Simulation summary

Compound	Symmetry	Theory	DOS at the Fermi level (SOC included) [per eV per atom]
YHg2	P6/mmm	r²SCAN	0.52
AcRhSbO	P4/nmm	r²SCAN	0.34